We ran r2SCAN+rVV10//rev-vdW-DF2 on the reaction CH3C(CH2)CH3* → CH3C(CH)CH3* + H* on Mo(110) (remark: the same calculation in rev-vdW-DF2 missed its lab check) and found that its reaction barrier measured from the adsorbed reactant is 0.54 eV and its TS energy vs. gas-phase reactant is -1.27 eV. When the reaction Ru(PhEt)* → Ru(cyclo[C(CHCH3)CHCHCHCHCH])* + H* on Ru(0001) (PhEt: ethylbenzene) is calculated with optB88-vdW//rev-vdW-DF2 (remark: the same calculation in rev-vdW-DF2 missed its lab check), the reaction barrier measured from the adsorbed reactant is 0.90 eV.